A neutral N interstitial in BaCa3Pd8 (P3m1) (36-atom cell, from the pure elements) was studied in PET-OMAD-S (machine-learned potential), where its ΔE_f equals 0.25 eV.
Within DFT (LDA), neutral V_As in AsOF (P21) (supercell of 36 atoms) is found to have a net magnetic moment of the simulation cell (spin only) of 1 μB and a maximum local spin moment of 0.322 μB.
Within hybrid DFT (HSE06), CuPd3Fe (Cmcm) is found to have a mean density of states in a window of roughly ±0.2 eV centred on E_F of 0.299 states/eV per atom, a spin polarisation near the Fermi level of -30.95 % and a maximum local spin moment of 3.791 μB.
Within HISS, the TiZr2Mg(110) surface (P4/mmm) (4.3 Å thin film) is found to have a workfunction of 3.53 eV.
Within PET-OMat-S (machine-learned potential), Mo2Ta5 (C2/m) is found to have a formation enthalpy of -0.12 eV atom⁻¹.
Within DFT (PBEsol), nickel monosilicide (Pmmn) is found to have a mean density of states in a window of roughly ±0.4 eV centred on E_F of 0.280 states/eV per atom, a Hill-averaged shear modulus G_H of 78.19 GPa, an E_Hill of 206.1 GPa, a Voigt-Reuss-Hill Poisson ratio ν_VRH of 0.318, a longitudinal sound velocity v_l (polycrystalline) of 6.778 km/s and a transverse elastic wave velocity in the polycrystal of 3.502 km/s. In the lab, NiSi (Pnma) shows a Young's modulus of 132 GPa (average for polycrystalline thin film).
Au3GeSb (P-1) was studied in DFT (PBEsol), where its lattice constant a equals 4.454 Å, its b-axis length equals 6.771 Å, its lattice parameter c equals 7.589 Å, its crystal density equals 12.41 g/cc, its average distance from each atom to its closest neighbor equals 2.635 Å and its shortest interatomic contact equals 2.525 Å.
the Zn5CuHf6(001) surface (Immm) (20.7 Å thin film) was studied in SevenNet-0 (machine-learned potential), where its surface energy σ equals 1.59 J/m^2.
A neutral Zr vacancy in HfZrCS (R3m) (28-atom cell, from the pure elements) was studied in hybrid DFT (HSE06) (remark: doubtful: it includes the strain energy of another functional's geometry), where its ΔE_f equals 5.10 eV.
Cl substituting for Te in ScPd5Te (P4/mmm) (1 in 4) was studied in hybrid DFT (HSE06), where its mean density of states in a window of roughly ±0.4 eV centred on E_F equals 0.277 states/eV per atom.
Cd_Mg (next to 4 Ir, 4 Li and 6 Mg) in IrMgLi2 (P-43m) (substitution level 1/8) was studied in DFT (r2SCAN), where its lattice constant a equals 6.158 Å, its average distance from the dopant site to its 14 nearest neighbors equals 2.923 Å and its relative change in volume per atom equals 0.235 %.
Neutral Cu_Al (next to 11 Al, 2 Cu and 2 Ru) in Al8Cu2IrRu (C222) (supercell of 36 atoms) was studied in rev-vdW-DF2, where its mean density of states in a window of roughly ±0.4 eV centred on E_F equals 0.368 states/eV per atom.
CuAg9 (P4/mmm) was studied in MS0 (remark: doubtful: it includes the strain energy of another functional's geometry), where its formation enthalpy equals 0.02 eV atom⁻¹.
the AlY2(001) surface (Pnma) (14.1 Å thin film) was studied in DFT (PBEsol), where its mean density of states in a window of roughly ±0.2 eV centred on E_F equals 1.071 states/eV per atom.
Within hybrid DFT (HSE06), the SnCdPb2Se4(11-20) surface (R3m) (10.5 Å thin film) is found to have a calculated smallest direct gap of 1.078 eV.
Within DFT (PBEsol), Mn_Mg (13-fold site) in Ag2RhMg3 (P4/mmm) (substitution level 1/12) is found to have a substitution energy E_sub of 0.95 eV.
Within DFT (r2SCAN), a neutral O interstitial in VCr2AlB4 (Pmmm) (32-atom cell, from the pure elements) is found to have a ΔE_f of -1.53 eV.
Within hybrid DFT (HSE06), Al_Si (next to 5 Hf, 3 Pd and 1 Si) in PdHf2Si2 (C2/m) (substitution level 1/12) (remark: doubtful: it includes the strain energy of another functional's geometry) is found to have a substitution energy E_sub of 0.60 eV.
the Sn4CuAuCo2(10-10) surface (P-3m1) (10.5 Å thin film) was studied in hybrid DFT (HSE06), where its calculated energy band gap equals 0.00 eV.
PtSn2Se6 (R-3) was studied in r2SCAN+rVV10, where its harmonic mean of the directional hole effective masses equals 0.380 mₑ.
Within hybrid DFT (HSE06), the Cu2NiMo(110) surface (P4mm) (5.5 Å thin film) (remark: doubtful) is found to have a mean density of states in a window of roughly ±0.2 eV centred on E_F of 0.630 states/eV per atom.
Within DFT (r2SCAN), a neutral In vacancy in In2TaNbN4 (P-6m2) (32-atom cell, from the pure elements) is found to have a ΔE_f of -1.09 eV.
the TaZrSi(100) surface (P4/nmm) (5.7 Å thin film) was studied in r2SCAN+SOC, where its workfunction equals 4.02 eV.
the Al5Ag4(100) surface (P-1) (12.1 Å thin film) was studied in hybrid DFT (HSE06), where its workfunction equals 4.16 eV.
Within SevenNet-l3i5 (machine-learned potential), Au3V (P4/nmm) (remark: doubtful: it relaxed to a cell whose proportions differ from the given one's by over 8%) is found to have a volume per atom of 16.9 Å³ per atom.
Within optPBE-vdW, a two-dimensional (2D) nanosheet of niobium tetrafluoride (I4/mmm) (1L) is found to have a cleavage energy of 0.44 J/m^2.
Within DFT (r2SCAN), ZnCuPd3 (Cmcm) is found to have a lattice constant a of 4.097 Å, a b-axis length of 16.48 Å, a lattice parameter c of 4.100 Å, a crystal density of 10.75 g/cc, an average distance from each atom to its closest neighbor of 2.581 Å and a shortest interatomic contact of 2.574 Å.
Neutral N_i in chromium dinitride (P-6m2) (supercell of 36 atoms) was studied in RS-DDH (remark: doubtful), where its calculated maximum gap around the Fermi energy equals 0.383 eV and its calculated energy of the lowest unoccupied state relative to the highest occupied state equals 0.383 eV.
Within DFT (LDA), SnCd2Pb2Se5 (R-3m) is found to have a calculated energy band gap of 0.38 eV.
Within hybrid DFT (HSE06), Ga2CdSiO6 (P-3m1) is found to have a calculated maximum gap around the Fermi energy of 2.060 eV and a calculated energy of the lowest unoccupied state relative to the highest occupied state of 2.060 eV.
Within DFT (PBEsol), Co_Cu in CuPtTe4 (P2/m) (substitution level 1/8) is found to have a mean density of states in a window of roughly ±0.4 eV centred on E_F of 0.515 states/eV per atom.
Te substituting for Se in a sheet of Mg2SeI2 (1 in 7) was studied in DFT (PBEsol), where its substitution energy E_sub equals 0.89 eV.